Computed values

A surface Ru atom (bonded to H, 6 Al and 4 Ru, and to C and Ru of the adsorbate; 0.2 Å above the adsorbate-free surface's top heavy atom) beside intact adsorbed (2,4-dimethylpentadienyl)(ethylcyclopentadienyl)ruthenium on bare RuAl(110) (coverage 1.00 per nm²) was studied in RPBE ΔSCF on r²SCAN+rVV10 geometries (remark: its lab check passed, but had no case like this; partly dissociated, with a bond stretched by over 18%), where its binding energy offset of the ruthenium 3d5/2 photoemission peak from the substrate's own peak equals 0.45 eV.